Computed values

Formula, Symmetry, Case, Method, Result, experiment
Mg1 Mn1 Te2, "P-3m1, No. 164", -, r²SCAN+rVV10, crystal density 5.49 g/cm³; energy relative to competing phases 37 meV per atom; cohesive energy 3.33 eV atom⁻¹, -
SrTiF6 (strontium hexafluorotitanate), "Fm-3m, No. 225", -, r²SCAN0, ΔE_f -4.03 eV atom⁻¹, -
Al2 Ni5 Zn3, "P4/mmm, No. 123", -, r²SCAN, incompressibility 172 GPa, -
YScB4, P6/mmm, -, r²SCAN, net magnetic moment μ 0.00 μB/atom, -
F5 O1 V2, "P1, No. 1", -, r²SCAN+U, volume 12.5 Å³ per atom, -
Li1 N1 Na1, "I4/mmm, No. 139", -, r²SCAN+rVV10, ΔE_f 0.00 eV atom⁻¹, -
Gd1 Hg1, "Pm-3m, No. 221", -, r²SCAN, elastic shear modulus 25 GPa; modulus of elasticity 67 GPa, -
Ag1 Al2 Cl7, "C2, No. 5", -, r²SCAN+rVV10, theoretical band gap 4.02 eV, -
cubic thallium manganese chloride, -, -, r²SCAN+U fit to orders, spin-wave bandwidth (total-energy mapping method) 16 meV; Curie-Weiss temperature from energy mapping -188 K; magnon speed from a fit to the energies of magnetic configurations 6.9 km/s; molecular-field Néel point (fit to ordered spin states) 152 K, "Curie-Weiss temperature -231 K (powder, fit above 160 K)"
BaPdF6 (barium hexafluoropalladate), "R-3m, No. 166", -, r²SCAN+rVV10, volume 14.2 Å³ per atom, -
ramsdellite MnO2, Pnma, "double counting: following, kelvin: 600", PBEsol+DMFT at 600 K, "spectral weight on magnetic ions normalised to the total at the poorer edge of the DMFT energy gap, assigned 0 if there is no gap or a broad band sets it 63 %", -
PO2, Pmn21, -, r²SCAN+rVV10, theoretical smallest valence-to-conduction band separation at the same k-point 5.17 eV, -